amorphous InGaZnO$_4$, In atom (neighbours O at 1.98, 2.26, 2.35, 2.39 and 2.51 Å; H at 1.79 Å; nearest metal Ga at 3.10 Å; 1.79 Å from the defect) at an O vacancy holding two H (charge +2; as one H on metal and a hydroxyl; the missing O was bonded to 3 In and 1 Zn; nearest metals In at 2.0 Å, In at 2.3 Å, In at 2.4 Å, Zn at 2.4 Å and Zn at 3.0 Å) / r²SCAN (remark: such values missed their lab check, which had only other elements; a learned potential made the glass) / C_Q(¹¹⁵In) -527 MHz / η (EFG) 0.28